the transition state of the gas-phase ligand exchange PtH(MeCp)(CH3)2 + AlH3 → PtH2(MeCp)(CH3) + AlH2(CH3), singlet path, step 1 of 2 by ωB97X-D3(BJ) -> Al-C bond distance (bond that forms during the reaction) 2.38 Å, MBO(Al–C) for the bond formed during the reaction 0.32
2H-moly disulfide, C–W complex (C_S–W_Mo), 2H polytype, at the measured lattice, charge -1, Cs symmetry, local vibrational mode: the 2nd highest of 3 by r2SCAN -> fractional contribution of the defect's carbon atom to the kinetic energy of the mode 0.90, kinetic energy fraction of the mode localized on the larger contributor of the 2 Mo neighbors at 2.05 Å from the defect C 0.03, lesser of the fractional contributions to the mode kinetic energy from the 2 Mo neighbours 2.05 Å away from the C of the defect 0.02, inclination to the c axis of the motion of the carbon atom in the defect 28 deg
bare In0.5Ga0.5As(110), surface As atom (bonded to 2 In, and to O of the adsorbate; 0.2 Å above the adsorbate-free surface's top heavy atom) beside adsorbed atomic O, coverage 0.69 per nm² by r2SCAN ΔSCF on r2SCAN+rVV10 geometries (remark: its lab check passed, but had no case like this; the alloy is an ordered stand-in; a bond of the surface opens) -> XPS chemical shift of As 3d5/2 from the substrate component 0.64 eV, initial-state term of ΔEB(As 3d5/2) relative to the substrate line 0.43 eV, relaxation contribution to the As 3d5/2 chemical shift with respect to the substrate peak 0.21 eV
CHCHCHCHCC on Rh(100) by RPBE//rev-vdW-DF2 (remark: the same calculation in rev-vdW-DF2 missed its lab check) -> reaction energy of formation from gaseous CH4 and gaseous H2 7.43 eV
H2O adsorbed on Ni/Si-terminated NiSi(111) precovered with 13.0 O per nm², 1.16 nm² cell by optB88-vdW//rev-vdW-DF2 (remark: the same calculation in rev-vdW-DF2 missed its lab check on clean surfaces; the surface itself rearranges; the layer rearranges into a lower form than its reference; the layer has a lower arrangement that the search missed; may include a further rebuilding of the surface) -> binding energy to the surface (negative if bound) -1.13 eV, adsorption energy difference from the bare surface (positive if weaker) -0.57 eV
alpha-quartz SiO2 in P3221, Ge on Si's site next to interstitial Cu, charge +2, spin 1/2, about C1 symmetry, nucleus: O with 2 Si at 1.65 to 1.67 Å and 1 Cu at 2.24 Å, 2.24 Å from the atom with the most spin by r2SCAN on HSE06 geometries (remark: the sign means little, as η is near 1) -> ¹⁷O quadrupole coupling constant -4.31 MHz
CaF2 (bulk) in Fm-3m, etch reaction CaF2(s) + CH3OH(g) → CaF(OCH3)(g) + HF(g) by HSE06-D3(BJ)//r2SCAN+rVV10 (remark: only r2SCAN+rVV10 has a lab check's verdict) -> overall energy of reaction per atom etched 5.20 eV
Zn_5 supported on single-layer h-BN, without surface reaction by r2SCAN+rVV10 (remark: this method missed its lab check; a larger cell may hold a lower, longer shape) -> flat-lying to heaped or upright conversion energy -0.46 eV
Cu1 Zn1 in Pm-3m, mode I cleavage on (110), interlayer spacing 2.06 Å at the cut, mixed Cu/Zn termination on both faces by r2SCAN (remark: not checked against measurements) -> ideal work of separation to form two surfaces relaxed with (1×1) periodicity 2.67 J/m², unrelaxed work of separation (both surfaces combined) 2.72 J/m², maximum traction under rigid separation 19.3 GPa, opening displacement at peak traction 0.5 Å, unrelaxed work of separation per bond broken 0.26 eV
amorphous Ga-Zn-O with Ga:Zn = 2:1, O atom (neighbours Ga at 1.85 Å (which has 4 O), Ga at 1.87 Å (3 O), Zn at 2.15 Å (5 O); 3.6 Å from the defect) at an O vacancy holding one H (charge 0; as H on metal; the missing O was bonded to 2 Ga and 1 Zn; nearest metals Ga at 1.8 Å, Ga at 1.9 Å, Zn at 3.3 Å, Ga at 3.3 Å and Ga at 3.3 Å) by LAK on r2SCAN geometries (remark: a learned potential made the glass; the structure isn't a minimum in HSE06; it may ionize in a larger cell; this form is never the stable one in HSE06) -> local s spin magnetization inside the PAW sphere 0.007 electrons, l = 1 projected spin population in the atom's PAW augmentation sphere 0.065 electrons
gas-phase protolysis Pt(MeCp)(CH3)F2 + HF → Pt(MeCp)F3 + CH4 by PW6B95-D3(BJ)//ωB97X-D3(BJ) (remark: the same calculation in ωB97M-V missed its lab check on transition metals' reaction enthalpies) -> enthalpy of reaction at 298 K 49.9 kJ mol⁻¹
a single W adatom on Cu(111) with W in a quarter of its top layer by RPBE (remark: the same calculation in r2SCAN+rVV10 missed its lab check on metal adatoms; the adatom is metastable, as it's lower once it enters or rearranges the surface; the adatom is partly embedded, or the surface buckles under it; the added element's arrangement is assumed) -> adatom binding energy relative to the free atom (negative = bound) -5.121 eV
HfSiO4 in I41/amd, F on O's site next to Ti on Hf's site, charge -1, spin 1, about Cs symmetry, nucleus: O with 1 Si at 1.61 Å, 1 Hf at 2.13 Å and 1 Ti at 2.26 Å, 2.26 Å from the atom with the most spin by PBEsol on HSE06 geometries -> a_iso(¹⁷O) 5.02 MHz, ¹⁷O anisotropic hfi parameter (A∥ − a)/2 0.05 MHz, ¹⁷O quadrupole coupling constant -2.68 MHz, spin-up minus spin-down electron count in the atom's Voronoi cell 0.030 electrons
aqueous conversion of [CaBr(H2O)6]⁺ (capped octahedral, singlet) to [CaBr(H2O)5]⁺ (octahedral, singlet), balanced with H2O(l) by PBE0-D3(BJ)/SMD//B3LYP-D4 with no outer waters (remark: not checked against measurements) -> Gibbs energy change under standard-state conditions at 25 °C -2.6 kJ mol⁻¹
alpha-aluminium trifluoride, substitutional C impurity at the F site (C_F), under the most favourable growth conditions for the dopant, Δμ_C = 0 eV and Δμ_F = -5.04 eV relative to the elemental phases by r2SCAN with HSE06 band edges (remark: an unsure finite-size correction; not checked against measurements) -> formation energy (charge +5, Fermi level at VBM) -10.24 eV
cubic boron monoarsenide in F-43m, C–H complex (C_As–H_i), charge -1, C3v symmetry, local vibrational mode: the 2nd highest of 7 found about its light atoms, a bend or wag of H across its bond to B, 2-fold degenerate by RPBE at r2SCAN's lattice (remark: further local modes may be missing) -> ω_harm (64-site cell, 1 k-point) 882 1/cm
cadmium-doped SiGe (F-43m) with a dopant concentration of 3.7×10²⁰ atoms/cm³ (1.56% of the silicon replaced), ordered alloy phase, periodic dopants in the neutral charge state, undoped r2SCAN lattice vectors, spin-orbit effects omitted by LAK on r2SCAN geometries (remark: not checked against measurements; its carriers are neither clearly free nor bound) -> L-valley energy relative to the conduction band minimum in the undoped host 0.451 eV, doping shift ΔEL − ΔEc of the CB valley at L relative to the band edge -0.007 eV
4H-carborundum, Mg–C complex (Mg_Si–C_i), 4H polytype, charge +1, spin 1/2, on the quasi-cubic site of Si, about Cs symmetry, nucleus: Si with 4 C at 1.87 to 1.88 Å, 2.52 Å from the atom with the most spin, mean of 2 alike by PBEsol on HSE06 geometries (remark: the isotropic part lacks core polarization) -> isotropic HFCC of ²⁹Si -42.5 MHz, ²⁹Si anisotropic HFCC A_aniso (A∥ = A_iso + 2A_aniso) -1.70 MHz
bare MgO(100), C atom (bonded to 2 F and C, and to O of the surface) of intact adsorbed hexafluorobutadiene, coverage 0.71 per nm² by HSE06 ΔSCF on r2SCAN+rVV10 geometries (remark: not checked against measurements; at best metastable, as a reacted form is lower; less sure, as electrons probably drifted into a level that the hole pulls down) -> C 1s binding energy shift relative to C bonded to 2 F and C in gas-phase C4F6 -0.71 eV
zincblende zinc monosulfide, substitutional P impurity at the S site (P_S) by DD-RSH-CAM (remark: a charge may not be stable; this method missed its lab check) -> highest thermodynamically stable charge state 2 e
amorphous Ga-Zn-O with Ga:Zn = 1:1, Ga atom (with a share of the trapped electrons; neighbours O at 1.90, 1.91 and 1.91 Å; nearest metal Ga at 2.54 Å; 1.88 Å from the defect) at an O vacancy (charge 0; the missing O was bonded to 3 Ga; nearest metals Ga at 1.5 Å, Ga at 1.9 Å, Ga at 2.1 Å, Zn at 3.2 Å and Zn at 3.6 Å) by LAK on r2SCAN geometries (remark: such values missed their lab check; a learned potential made the glass; includes a lasting rearrangement of the glass) -> ⁷¹Ga quadrupole coupling C_Q (eQV_zz/h) -24.1 MHz, quadrupolar asymmetry parameter ηQ 0.46
amorphous Ga-Zn-O with Ga:Zn = 5:1, O atom (bonded to 2 Ga and 1 Zn; 2.69 Å from the defect) at an O vacancy holding two H (charge 0; as two H on metals; the missing O was bonded to 2 Ga and 1 Zn; nearest metals Ga at 1.7 Å, Ga at 1.9 Å, Zn at 2.0 Å, Ga at 3.0 Å and Ga at 3.2 Å) by HSE06 on r2SCAN geometries (remark: such values missed their lab check; a learned potential made the glass) -> ¹⁷O NMR quadrupolar coupling parameter C_Q 5.63 MHz
zirconium(IV) carbide (ZrC) in Fm-3m, under [111] uniaxial tensile stress by RPBE (remark: the same calculation in r2SCAN missed its lab check; in r2SCAN an instability sets in before the peak) -> ideal tensile strength σ_ideal at the first Cauchy stress maximum 71.7 GPa
an O vacancy with added N near the interface of La-doped HfO2/SiO2 on Si(001), 0.2 Å into the amorphous HfO2 from interface 2, the first interface of SiO2 with HfO2 by HSE06 (remark: one site in one model; one charge is only metastable; this method missed its lab check) -> thermodynamic transition level ε(+1/0) relative to the Si valence band maximum -1.59 eV, thermodynamic transition level ε(0/-1) relative to the Si valence band maximum -0.30 eV